First-principles data

[r²SCAN+rVV10] strontium calcium phosphide (Sr2CaP2) (Cmc21): energy above the hull (EAH) = 23 meV per atom, cohesive energy (E_coh) = 3.93 eV per atom, density ρ = 3.10 g/cm³
[r²SCAN+rVV10] Sr(PF6)2 (P-4m2): energy above the hull (EAH) = 3 meV per atom, cohesive energy (E_coh) = 4.46 eV per atom, density ρ = 3.07 g/cm³
[DFT (r2SCAN)] Sb6O7(SO4)2 (Ccc2): energy above the hull (EAH) = 0.0 meV per atom, cohesive energy (E_coh) = 4.21 eV per atom, density ρ = 5.04 g/cm³, formation energy with SOC = -1.424 eV per atom
[DFT (r2SCAN)] calcium copper oxide (Ca2Cu3O5) (Cmmm): energy above the hull (EAH) = 28 meV per atom, cohesive energy (E_coh) = 4.75 eV per atom, density ρ = 4.96 g/cm³